Computed values

## Ag3Y2 in #139
r²SCAN results
density: 7.45 g/cm³
energy above competing phases: 18 meV/atom
cohesive energy: 3.67 eV/atom
states at Fermi level: 0.63 per eV per atom

## N4Ta2Zr in #63
r²SCAN results
ratio of the second-greatest to the greatest of the three principal plasma energies: 0.82
share of sunlight that a flat surface absorbs: 57 %
transmittance of daylight through a film 10 nm thick: 56 %
plasmonic quality −ε1/ε2 at 633 nm: 0.00
reflectance at 633 nm: 37 %
contrast of the reflectance between polarisations at 633 nm: 30 points

## MnP-type molybdenum monoarsenide
phonons alone in r2SCAN, at 300 K results
mean free path of electrons at 300 K in r2SCAN, with any correction for spin-orbit coupling: 3.7 nm
phonon-limited resistivity at 300 K in r2SCAN, with any correction for spin-orbit coupling: 56.51 μΩ cm

## Nb6O29Sr14(1 0 -1) surface in #1
r2SCAN+rVV10 results
remark: perhaps lowered by a distortion
surface energy: 1.03 J/m²